## HfCo4Ga (space group F-43m)
DFT (r2SCAN) results
slope of ln(magnetic moment) vs. ln(volume): 3.17
bulk modulus: 127 GPa

## Sc8Ag2Sn (space group C2/m)
DFT (r2SCAN) results
slope of ln(magnetic moment) vs. ln(volume): 0.17
bulk modulus: 67.3 GPa

## NiIn2TiO6 (space group R3)
r2SCAN+U results
slope of ln(magnetic moment) vs. ln(volume): 0.03
bulk modulus: 174 GPa

## C9H13EuN4O9 (space group P-1)
r2SCAN+rVV10 results
slope of ln(magnetic moment) vs. ln(volume): 0.17
bulk modulus: 29.3 GPa

## Pb3La5I (space group P6_3/mcm)
DFT (r2SCAN) results
slope of ln(magnetic moment) vs. ln(volume): 0.31
bulk modulus: 48.6 GPa

## La4Cu3Si (space group Pmm2)
DFT (r2SCAN) results
slope of ln(magnetic moment) vs. ln(volume): 2.14
bulk modulus: 48.4 GPa

## Sr2Rh2Ir (space group Immm)
DFT (r2SCAN) results
slope of ln(magnetic moment) vs. ln(volume): 1.15
bulk modulus: 85.7 GPa

## Fe2Mn3Si3 (space group P6_3/mcm)
DFT (r2SCAN) results
slope of ln(magnetic moment) vs. ln(volume): 0.84
bulk modulus: 160 GPa